Compound & Space group & System & Theory & Remark & Result \\
\hline
amorphous multicomponent oxide with In, Ga and Zn cations in a mole ratio of 1:4:1 & - & O atom (bonded to 3 Ga; 2.85 Å from the defect) (the higher in shift of 2 such) at an O vacancy holding one H (charge +1; as H on metal; the missing O was bonded to 3 Ga; nearest metals Ga at 1.7 Å, Ga at 1.9 Å, Ga at 2.4 Å, Ga at 3.6 Å and Ga at 3.8 Å) & r2SCAN & not checked against measurements; a learned potential made the glass; without the cell's charged background, about 0.2 eV higher per unit of positive charge; with the core hole its sign may differ & initial-state oxygen 1s core-electron binding energy minus its mean value in the film without defects 0.01 eV; initial-state chemical shift of the O 1s XPS binding energy from the same atom's defect-free value 0.35 eV \\
amorphous InGaZnO4 (cooled at 3 K/ps) & - & O atom (bonded to 2 In and 2 Zn; to 1 In and 2 Zn without the defect; 2.53 Å from the defect) at an O vacancy with one H 2.2 Å away (charge -1; as H on metal; the missing O was bonded to 1 In, 1 Ga and 2 Zn; the metals nearest to the vacant site are Ga at 1.7 Å, Zn at 1.8 Å, Zn at 2.3 Å, In at 2.4 Å and Zn at 2.9 Å) & r2SCAN & not checked against measurements; a learned potential made the glass; metals trap two of the electrons, and in HSE06 such forms are almost never as stable as charge +1; without the cell's charged background, about 0.2 eV higher per unit of positive charge; with the core hole its sign may differ & initial-state oxygen 1s core-electron binding energy minus its mean value in the film without defects -0.20 eV; initial-state chemical shift of the O 1s XPS binding energy from the same atom's defect-free value 0.07 eV \\
initially bare bixbyite Y2O3(111), after adsorbing 4.6 HBr per nm² & - & reaction HBr(g) → HBr(surface, split or whole), 1.94 nm² cell & rev-vdW-DF2//r²SCAN+rVV10 & not checked against measurements; a rebuilt layer, which a real surface needn't reach & mean energy change of the reaction on going from zero to this coverage -2.36 eV; mean energy change of the reaction on going from 3.1 nm⁻² to this coverage -1.80 eV \\
BaF2(111) & - & reaction Ba* + F* + Ga(NMe2)3(g) → Ba(NMe2)* + GaF(NMe2)2(g) at a top Ba atom (originally bonded to 7 F), 1.48 nm² cell & RPBE//r²SCAN+rVV10 & not checked against measurements & ligand-uptake reaction energy 1.68 eV \\
amorphous SiO2 on amorphous InGaZnO4 (model 2) & - & O atom (bonded to 1 Ga at 1.85 Å, 1 Zn at 2.01 Å and 1 In at 2.13 Å; 3.1 Å from the defect's centre; 4.5 Å into the amorphous InGaZnO4 from the interface) at an O vacancy with added F (charge +1; 1.9 Å into the amorphous InGaZnO4 from the interface) in a stack & HSE06 ΔSCF & atoms' shifts narrowly missed their lab check; one small model of the interface & ΔE$_B$(O 1s) relative to the same atom in the defect-free system 0.56 eV \\
zircon (ZrSiO$_4$) & - & pair made of F incorporated on the O sublattice and P incorporated on the Si sublattice, charge 0, Cs symmetry, atom: the defect's F, with 2 Zr and 2 O as neighbours & r2SCAN & - & Einstein wavenumber ν̃_E in the stiffest direction with the remaining atoms held fixed 462 cm^-1; Einstein-oscillator wavenumber ν̃_E for one atom vibrating along its second-stiffest axis in an otherwise rigid lattice 350 cm^-1; single-atom vibrational frequency in the softest direction with all other atoms frozen 189 cm^-1 \\
homogeneous gas reaction in which PtCl₂(CO)₂ oxidatively adds SiHCl₃ to afford PtH(SiCl₃)Cl₂(CO)₂ & - & - & ωB97X-D3(BJ) & - & q$_{Hirshfeld}$(Pt) in the first reactant 0.33 e; length of the silicon–hydrogen bond that reacts in the second reactant 1.47 Å; Mayer bond order of the reacting Si-H bond in the second reactant 0.94; Hirshfeld charge on Si in the second reactant 0.35 e \\
AlN(10-10), with one OH on each top Al and one H on each top N & - & band of the O-H stretch of hydrogen-bonded OH bonded to Al (one mode per cell) at the reacting site after the step O-H* + SiMe3(NMe2) → O-SiMe3* + HNMe2, 0.9 nm² cell & r²SCAN+rVV10 & not checked against measurements; the product may have lower forms & infrared band strength per cell for out-of-plane polarisation 4.8 km/mol \\
gaseous AsMe2(iPr) & - & name: isopropyldimethylarsine & binary-encounter-Bethe (BEB) theory on Hartree-Fock orbitals with an ωB97M-V threshold & this method missed its lab check & maximum total EI cross section 18.0 Å² \\
bare (111) face of Pd & - & recoil ejection of Pd from the surface, topmost Pd, 9-fold coordinated to Pd atoms of the surface, recoiling along the outward normal with an initial 5.729 eV, lateral cell area 0.79 nm², 0 K, single MD trajectory & r²SCAN molecular dynamics & - & F$_{restoring}$ on Pd at t = 16.53 fs 1.14 eV/Å; F$_{restoring}$ on Pd at t = 34.39 fs 1.48 eV/Å; F$_{restoring}$ on Pd at t = 50.47 fs 1.84 eV/Å; F$_{restoring}$ on Pd at t = 72.13 fs 1.93 eV/Å; F$_{restoring}$ on Pd at t = 97.93 fs 1.59 eV/Å; F$_{restoring}$ on Pd at t = 124.03 fs 1.14 eV/Å \\
amorphous HfO$_2$ on an amorphous InGa$_3$Zn$_2$O$_8$ substrate & - & O vacancy (charge +2; 1.1 Å into the amorphous HfO2 from the interface; nearest its centre are O at 1.6 Å, Hf at 2.0 Å and O at 2.0 Å) in a stack & PBEsol on HSE06 geometries & atoms' shifts narrowly missed their lab check; one small model of the interface; includes a wider rearrangement of the stack & initial-state O 1s XPS shift produced by the defect at a single atomic site 3.0 Å from its center 0.32 eV; defect-induced Hf 4f core-level binding energy shift (initial-state approximation, single atom at 3.0 Å from the defect centre, lower-valued of 2 groups there) 0.07 eV; initial-state ΔBE(Hf 4f) due to the defect (single atom, higher ΔBE of 2 site types 3.0 Å from defect center) 0.49 eV; initial-state Ga 2p XPS shift produced by the defect at a single atomic site 3.3 Å from its center 0.39 eV; initial-state O 1s XPS shift produced by the defect at a single atomic site 3.3 Å from its center -0.14 eV; initial-state O 1s XPS shift produced by the defect at a single atomic site 3.4 Å from its center 0.13 eV \\
amorphous In-Zn oxide (In:Zn = 5:1) & - & In atom (neighbours O at 2.12, 2.18, 2.19, 2.26, 2.31 and 2.46 Å; nearest metal In at 3.40 Å; 4.68 Å from the defect) at an O vacancy with one H 2.6 Å away (charge 0; as H on metal; the missing O was bonded to 3 In; the metals nearest to the vacant site are In at 2.0 Å, In at 2.1 Å, In at 2.3 Å, Zn at 3.3 Å and Zn at 3.3 Å) & HSE06 on r²SCAN geometries & a learned potential made the glass; it may ionize in a larger cell; this form is never the stable one in HSE06 & spin-up minus spin-down s-electron count in the atomic PAW sphere 0.003 electrons; atomic p spin population (PAW sphere) 0.001 electrons; d-orbital spin population in the atom's PAW sphere 0.000 electrons \\
beta-Si$_3$N$_4$ & - & pair made of Hf incorporated on the Si sublattice and the O interstitial, charge -1, spin 1/2, about C1 symmetry, nucleus: N with 2 Si at 1.70 to 1.78 Å and 1 Hf at 2.08 Å, 2.06 Å from the atom with the most spin & HSE06 & this charge is never the stable one & smallest-magnitude principal value of the ¹⁴N hyperfine tensor -10.8 MHz; ¹⁴N HFC principal value A$_{ii}$ (second largest in magnitude) -11.0 MHz; largest-magnitude principal component of the nitrogen-14 hyperfine interaction 66.2 MHz; part of the ¹⁴N hyperfine constant a$_{iso}$ due to core-electron spin polarization -26.0 MHz \\
aqueous Si–N bond breaking in Si(NH$_2$)$_3$–N(SiH$_3$)$_2$ (model cluster for silicon nitride) by H$_2$O$_2$ without breaking H$_2$O$_2$'s O–O bond & - & with 3 extra explicit water molecules and 1 M etchant, via an associative route & ωB97M-V/SMD//B3LYP-D4 & this method missed its lab check; no saddle was found, so a constrained structure stands in for it & electronic energy of TS4 (Si–N bond cleavage) relative to the separated reactants -18.2 kJ mol⁻¹ \\
a 5-atom Al cluster on monolayer MoTe2 & - & lowest form found, unreacted with the surface & r²SCAN+rVV10 & this method missed its lab check & average adatom–adatom binding energy per atom of the cluster, isolated-adatom reference (positive = attractive) 0.77 eV; energy required to detach a single atom from the cluster onto the bare surface as an isolated adatom 1.03 eV; E/atom above the bulk metal 1.53 eV; mean adsorption energy per atom relative to free atoms (positive = exothermic) 2.21 eV; reaction energy for dissociation into adsorbed fragments of 3 and 2 atoms 2.16 eV \\
α-Al$_2$O$_3$ & - & pair made of C incorporated on the Al sublattice and a vacancy on the O sublattice, net spin moment: 0 μB for charge +1, 1 μB for charge 0, metastable defect configuration for charge +1 & DD-r²SCAN & it has rearranged away from the named sites; one charge is never the lowest (negative U); such values missed their lab check & relaxation energy in charge state +1, from the equilibrium geometry of charge state 0 1.91 eV; mean number of phonons emitted (Huang–Rhys factor) on relaxing in charge state +1 from the charge 0 geometry 25; effective phonon energy ħΩ in charge state +1, along the +1/0 configuration coordinate 72 meV; relaxation energy in charge state 0, from the equilibrium geometry of charge state +1 1.88 eV; mean number of phonons emitted (Huang–Rhys factor) on relaxing in charge state 0 from the charge +1 geometry 26; effective phonon energy ħΩ in charge state 0, along the +1/0 configuration coordinate 65 meV \\
Si-site P complexed with H in the vicinity of the Si(001)–HfO$_2$ interface & - & at a depth of 8.5 Å in Si, measured from interface 1 between its upper (001) face and HfO$_2$ & r2SCAN & one site in one model; the passivant doesn't stay bonded at the defect; this method missed its lab check & length of the Si-H bond, charge 0 1.611 Å; harmonic Si-H bond-stretching frequency, q = 0 1389 cm^-1; harmonic Si–D stretching frequency, charge state 0 999 cm^-1; anharmonic Si-deuterium stretching vibrational frequency in the 0 charge state 925 cm^-1 \\
bixbyite In$_2$O$_3$ & - & pair made of N incorporated on the O sublattice and a vacancy on the In sublattice, charge 0, spin 1, on the In site with 6 O at a mean 2.19 Å, about C1 symmetry, nucleus: O with 4 In at 2.17 to 2.22 Å, 2.91 Å from the atom with the most spin & r²SCAN on HSE06 geometries & in a test radical the isotropic part was over 25% off the all-electron value & ¹⁷O Fermi contact term -8.27 MHz; ¹⁷O anisotropic hfi parameter (A∥ − a)/2 -1.65 MHz \\
Nb$_2$N & P$\bar{3}$1m & V_N–Cl complex, most stable of the nonequivalent N vacancy sites, Cl neighboring 6 Nb & r2SCAN & rough, from a coarse k-mesh & Ω$_{rel}$ 11.6 Å^3 \\
TaAl$_3$ & I4/mmm & D0₂₂ lattice under equibiaxial tension in (110), out-of-plane stress relaxed & r2SCAN & past the first instability in r2SCAN & average biaxial true stress at 14% equibiaxial strain 25.0 GPa; average biaxial true stress at 16% equibiaxial strain 25.7 GPa; average biaxial true stress at 18% equibiaxial strain 26.0 GPa; average biaxial true stress at 20% equibiaxial strain 25.9 GPa; average biaxial true stress at 22% equibiaxial strain 25.5 GPa; average biaxial true stress at 24% equibiaxial strain 25.0 GPa \\
Nb on Ti's site in amorphous Ti42Si8N50 & - & mean over sites & r2SCAN & a learned potential made the glass & Bader partial charge of niobium 1.70 e; Bader region volume of the Nb atom 12.6 Å^3; m_Nb 0 μB; shortest interatomic distance from Nb 2.06 Å \\
Q³ α-cristobalite SiO$_2$(101) surface (4.9 SiOH nm⁻²) & - & band of the Al-O stretch of OH bonded to Al (one mode per cell) at the reacting site after the step Al-O-H* + HfCl4 → Al-O-HfCl3* + HCl (earlier: AlMe3 monomer binds at O-H and loses Me as CH4, then H2O replaces the grafted group's Me with OH, releasing CH4 (twice)), cell area 1.6 nm² & PBEsol & not checked against measurements; the product may have lower forms; less sure, as it couples to atoms that were held; rough, from few k-points & IR band intensity per simulation cell (sum over both field directions parallel to the surface) 52 km/mol \\
Al(CH3CH(CH2)CH3)3 adsorbed on Al-terminated θ-CuAl2(001) precovered with 1.1 iPr-amd per nm² & - & 1.83 nm² cell, iPr-amd: N,N'-diisopropylacetamidinate & r²SCAN+rVV10//rev-vdW-DF2 & the same calculation in rev-vdW-DF2 missed its lab check on clean surfaces; an adsorbed state may be short-lived; it binds differently on the clean surface & change in adsorbate binding energy from the clean surface (positive = weakened, negative = strengthened) 0.51 eV \\
amorphous Al2O3 on amorphous SiO2 & - & O atom (bonded to 2 Si at 1.60 to 1.61 Å with an angle of 150°; 2.4 Å from the defect's centre; 6.4 Å into the amorphous SiO2 from the other interface) at an O vacancy (charge 0; 5.9 Å into the amorphous SiO2 from the interface) in a stack & r²SCAN ΔSCF on HSE06 geometries & atoms' shifts narrowly missed their lab check; one small model of the interface; includes this model's interface dipole & ΔBE(O 1s) vs. the interior mean of defect-free amorphous Al$_2$O$_3$ 0.41 eV \\
reactant complex of the gas-phase ligand exchange TiCpCl3 + AlCl3 → TiCl4 + AlCpCl2 & - & in the singlet electronic state & PW6B95-D3(BJ)//ωB97X-D3(BJ) & not checked against measurements & enthalpy relative to the separated reactants at 298 K -78.0 kJ mol⁻¹ \\
substitutional Rh at a lattice site 3.9 Å below the stepped Ru(10$\bar{1}$5) surface & - & - & BEEF-vdW on rescaled rev-vdW-DF2 geometries & the same calculation in rev-vdW-DF2 missed its lab check on pure metals & substitution energy of Rh for Ru relative to bulk Rh and bulk Ru 0.00 eV \\
fluorine-passivated Si(100)-2×1 surface with one fluorine atom on each dimer atom & - & etch step (*Si)2SnF2 → the surface without it + SnF2(g) (SnF2 leaving; once the site has reacted with 1 F2; Sn in place of the reacting Si atom), 1.18 nm² surface cell & HSE06-D3(BJ)//r²SCAN+rVV10 & r2SCAN+rVV10 missed its lab check on desorption; the product is barely a minimum & desorption energy of the gas-phase product 0.82 eV \\
reaction H2* → 2 H* on Si-terminated C54-TiSi2(111) precovered with 17.6 H per nm² & - & surface cell area 1.36 nm² & r²SCAN+rVV10//rev-vdW-DF2 & the same calculation in rev-vdW-DF2 missed its lab check on clean surfaces' barriers; the layer has a lower arrangement that the search missed; the barrier may be too high, as the path starts above the reactants' lowest state; the surface itself rearranges; the layer rearranges into a higher form than its reference, and a lower one may exist; the search may have missed a lower arrangement of the layer; may include a further rebuilding of the surface; DFT didn't follow the whole path; it binds differently on the clean surface & ΔE$_{TS}$ relative to the clean surface (gas-phase reference for both) 0.42 eV \\
Ge(110), with one H on each top Ge atom & - & etch step (*Ge)(*GeH)GeF2 + HF(g) → (*GeH)GeF3 + *GeH (HF breaking the Ge-Ge back bond; once the site has reacted with 1 HF), 1.36 nm² cell & r²SCAN+rVV10 & - & newly formed Ge–F bond distance in the product state 1.74 Å; newly formed Ge–H bond distance in the product state 1.54 Å \\
the aqueous oxidation of the Si-H bond of Si(OH)3-H by peracetic acid with HF & - & 3 further explicit waters, etchant at 1 mol/L, its parts already together, multistep oxidation & ωB97M-V/SMD//B3LYP-D4 & this method missed its lab check & gas-phase electronic energy term in the Gibbs free energy barrier ΔG‡ at 25 °C 10.1 kJ mol⁻¹; ΔΔG‡_solv (continuum model, 25 °C) 30.0 kJ mol⁻¹; zero-point component ΔE$_{ZPE}$ of the Gibbs activation energy at 25 °C 7.4 kJ mol⁻¹; finite-temperature enthalpy correction to the Gibbs free energy barrier (without ZPVE) at 25 °C -4.1 kJ mol⁻¹; −TΔ‡S (25 °C) 59.8 kJ mol⁻¹ \\
amorphous indium zinc oxide with an atomic In:Zn ratio of 1:1 & - & O atom (neighbours Zn at 1.93 Å (which has 4 O), Zn at 1.94 Å (3 O), Zn at 2.15 Å (4 O), In at 2.22 Å (5 O); 2.66 Å from the defect) at an O vacancy holding one H (charge +1; as H on metal; the missing O was bonded to 1 In and 3 Zn; nearest metals In at 1.8 Å, Zn at 2.1 Å, Zn at 2.3 Å, Zn at 3.1 Å and Zn at 3.3 Å) & HSE06 ΔSCF on r²SCAN geometries & not checked against measurements; a learned potential made the glass; includes a lasting rearrangement of the glass; without the cell's charged background, about 0.2 eV higher per unit of positive charge & O 1s BE shift vs. mean O BE of the defect-free film 0.14 eV \\
GaAl$_7$N$_8$ & Cm & Mn incorporated on the Ga sublattice, atomically ordered alloy, growth limit most favourable to defect formation, manganese and gallium chemical potentials of -0.43 and -0.27 eV, respectively, measured from the elements & r²SCAN with HSE06 band edges & not checked against measurements & formation energy (charge +2, Fermi level at VBM) -1.46 eV; formation energy (charge +1, Fermi level at VBM) -0.31 eV; formation energy (charge 0, Fermi level at VBM) 1.44 eV; formation energy (charge -1, Fermi level at VBM) 4.07 eV; formation energy (charge -2, Fermi level at VBM) 10.11 eV; formation energy with the Fermi level at midgap 1.44 eV \\